DFT results

Calculations on Fe2P-structured Pd2Si(11−21) with an Au(001) overlayer with r2SCAN+rVV10 yield a work of interfacial separation per unit area of 2.61 J/m², a work of adhesion (limited to the metal's work of cohesion) of 2.61 J/m², a contact angle θ of 29 degrees and an interface spacing of 1.83 Å.

Calculations on Hf(0001) on Li2O(111) (antifluorite structure) with r2SCAN+rVV10 yield an interface spacing of 2.57 Å.

With r2SCAN+rVV10, we obtain for two-layer LuCl(OH)2 (bulk space group 62) (remark: this method failed a lab check: normal stiffness) an out-of-plane interlayer force constant per unit area of 164.9 GPa/nm.

Calculations on a film of a-In0.8La0.2O1.5 on 4H-SiC with dielectric-dependent PBE0 (remark: a learned potential made the glass) yield a calculated insulator band gap of 3.179 eV.

With r2SCAN+rVV10, we obtain for P6_3mc CdSe(11-20) with a Pm-3m CoGa(110) overlayer (remark: this method failed a lab check: work of separation) an interface separation energy of 1.09 J/m².

With r²SCAN, we obtain for the NbTe2/Si(110) contact an interface energy of 1.01 J/m².

Calculations on the P-3m1 CaMg2As2(10-11)/Cmcm InPO4(010) heterojunction with r2SCAN+rVV10 with HSE06 band edges yield a valence-band offset (film minus the substrate) of 3.55 eV and a conduction-band offset (film minus the substrate) of 0.87 eV.

Calculations on the IrSi/diamond(111) contact with r²SCAN yield an interface energy of 2.89 J/m².

Calculations on CrP2 on ZnO(0001) with r2SCAN with HSE06 band edges (remark: this method failed its lab check) yield an n-type barrier height of 0.07 eV and a p-type barrier height of 2.43 eV.

With r2SCAN+rVV10, we obtain for I4/m Ti4O5(101) with a Pnnm CuSe2(010) overlayer an interface separation energy of 3.68 J/m², a minimum distance across the interface d_min of 2.39 Å and an interfacial contact potential of 1.79 eV.

Calculations on β-Ga1.5Al0.5O3/β-In0.25Al0.75GaO3 (substrate: β-In0.25Al0.75GaO3(010)) with a dielectric-dependent hybrid with spin–orbit coupling yield a conduction-band offset (second layer minus the first layer) of 0.047 eV, a calculated Eg(first layer) of 5.452 eV and a calculated Eg(second layer) of 5.548 eV.

Calculations on a film of a-B0.9Al0.1O1.5 on GaN with r2SCAN with hybrid band edges (remark: a learned potential made the glass; this method failed a lab check: barrier for electrons) yield a conduction-band offset (insulator minus the semiconductor) of 4.586 eV.

With r2SCAN+rVV10, we obtain for Nb2AgS4 in bilayer form (remark: this method failed a lab check: work of separation) a separation work of 0.40 J/m².

With r²SCAN, we obtain for the V3Ge/CdSe(0001) contact an interface energy of 0.59 J/m².

Calculations on P6_3/mmc NbSe2(0001) deposited on P3_221 SiO2(10-10) with r2SCAN+rVV10 with HSE06 band edges (remark: this method failed a lab check: a barrier's change between two metals on one substrate) yield an n-type barrier height of 3.24 eV and a p-type barrier height of 4.62 eV.

Calculations on F-43m AlP(110) with a R-3c LaAlO3(10-14) overlayer with r2SCAN+rVV10 yield an interface separation energy of 2.08 J/m², a minimum distance across the interface d_min of 1.79 Å and an interface dipole of -2.10 eV.

Calculations on Sc in place of Al or Ga at the interface of AlAs on GaAs(001) (1.56×10¹⁴ per cm²) with r²SCAN yield an E_rel (Ga site, GaAs interior, main interface site = 0) of 0.12 eV, a relative energy when substituting for Ga in the 8th GaAs atomic layer (main interface site = 0) of 0.12 eV, a total energy with the impurity replacing Ga in the fourth atomic layer of GaAs minus that with it at the main interface site of 0.12 eV, a solute energy relative to the main interface site (substituted for Ga, second atomic layer on the GaAs side) of 0.05 eV, an energy on the Al site in the first atomic layer of AlAs relative to the main interface site of 0.00 eV and an E_rel (Al site, AlAs interior, main interface site = 0) of -0.04 eV.

With r2SCAN+rVV10, we obtain for C2/m MnPS3(001) with a Fddd TiSi2(001) overlayer a minimum distance across the interface d_min of 2.50 Å and an interface dipole of -0.61 eV.

With r2SCAN+rVV10 with HSE06 band edges, we obtain for P-421c Pd4Se(001) on R-3 SbI3(0001) (remark: this method failed a lab check: a barrier's change between two metals on one substrate) an n-type barrier height of 0.74 eV and a p-type barrier height of 1.45 eV.

With r2SCAN+rVV10 with HSE06 band edges, we obtain for the R-3m Bi2Se3(0001)/Cmcm CaSO4(100) heterojunction a valence-band offset (film minus the substrate) of 2.89 eV.

With r²SCAN, we obtain for the Au3Cu/In2AsP(001) contact an interface energy of 0.51 J/m².

Calculations on crystalline HfNbN2 on amorphous HfSiO4 with 2 O/nm² between them with r²SCAN (remark: a learned potential made the glass; this method failed its lab check) yield an EWF of 4.329 eV.

With r2SCAN with HSE06 band edges, we obtain for the TiZn2/Ge(001) contact (remark: this method failed its lab check) an n-type barrier height of 0.49 eV and a p-type barrier height of 0.17 eV.

With r2SCAN with HSE06 band edges, we obtain for the C49-TiSi2/Si(001) contact, with segregated Be (remark: this method failed its lab check) an n-type barrier height of 0.67 eV and a p-type barrier height of 0.45 eV.